Simulation summary

At the GGA-PBE level, NbP [I41md] (-1.5% uniaxial strain along [001]) shows a strain energy per atom of 1.995 meV per atom and an applied uniaxial stress (σ > 0 for tension) of -2.442 GPa. At the revPBE level, Hg2SSe [P-4m2] (+1% biaxial strain in the (001) plane, other dimensions held) shows a theoretical bandgap of 0.00 eV. At the GGA-PBEsol level, a sheet of WMoSe4 shows an average distance from each atom to its closest neighbor of 2.520 angstrom, a z_max − z_min of the atomic positions of 3.340 angstrom, a unit-cell edge length a of 3.271 angstrom, a lattice constant b of 5.667 angstrom and a ⟨d⟩ from the Se site to its 3 NNs of 2.521 angstrom. At the BLYP level, O6Pb2TiZr [I4/m] shows a hole effective mass (harmonic mean over directions) of 0.803 m0. In the lab, O2Ti (I41/amd) shows a band gap of 3.2 eV (anatase, bulk). At the HSE03 level, anatase O2Ti shows a theoretical bandgap of 3.37 eV. According to GGA-PBEsol, CTi [P63/mmc] (on the lattice of TiN) has a N(E_F) of 0.260 states/eV per atom. At the GGA-PBEsol level, Al2F9Ga [P4/mmm] shows a V/N of 12.7 Å³ per atom. At the WC level, Co5Cu [P-3m1] (+1.6% biaxial strain in the (0001) plane) shows a net magnetic moment μ of 1.37 μB per atom.